r²SCAN+rVV10 run on rock salt Al0.75Sc0.25N with As on 4.17% of the anion sites, zero external stress, random alloy modelled by one Al36Sc12N46As2 SQS finished: volume per cation site = 18.97 Å³
r²SCAN+rVV10 run on rock salt ZnO with S on 2.08% of the anion sites, stress-free, Zn48O47S cell finished: volume per cation site = 19.51 Å³
r²SCAN+rVV10 run on GaN (wurtzite), Mg content 25% and Sn content 25% of cation sites, zero stress, single Ga24Mg12Sn12N48 SQS, homogeneous polarization switching via the nonpolar h-BN-like phase finished: volume per cation site (at the transition state) = 24.12 Å³, c/a ratio (at the transition state) = 1.329, calculated band gap (at the transition state) = 0.7 eV
r²SCAN+rVV10 run on layered hexagonal (held flat) AlN with Y on 33.3% of the cation sites, clamped to the wurtzite phase's (0001) plane at -3% biaxial strain, one quasi-random Al32Y16N48 cell finished: volume per cation site = 26.01 Å³, c/a ratio = 1.757, mean in-plane stress (positive if tensile) = -11.6 GPa
r²SCAN+rVV10 run on GaN in the flat-layer P6_3/mmc-type hexagonal structure (planarity imposed), with Mg on 16.7% and Zr on 16.7% of cation sites, in-plane lattice fixed to that of wurtzite (0001) at 0% biaxial strain, one Ga32Mg8Zr8N48 special quasirandom structure finished: volume per cation site = 22.90 Å³, c/a ratio = 1.490, mean in-plane stress (positive if tensile) = -18.2 GPa
r²SCAN+rVV10 run on AlN in the flat-layer P6_3/mmc-type hexagonal structure (planarity imposed), with Ga on 16.7% and Lu on 16.7% of cation sites, zero external stress, random alloy modelled by one Al32Ga8Lu8N48 SQS finished: volume per cation site = 21.77 Å³, c/a ratio = 1.287
r²SCAN+rVV10 run on polar orthorhombic (Pca21) HfO2 with Y on 6.25% of the cation sites and Nb on 6.25% of the cation sites, (001) film at 0% biaxial strain, one quasi-random Hf28Y2Nb2O64 cell, uniform polarization reversal with oxygen crossing the cation planes, through Pbcm finished: volume per cation site (at the transition state) = 32.56 Å³, calculated band gap (at the transition state) = 3.7 eV